Simulation summary

When La3Ti2N3O4 (I-4m2) (-1.5% [001] uniaxial strain) is calculated with LDA, the calculated smallest valence-to-conduction band gap at the same k-point is 0.849 eV.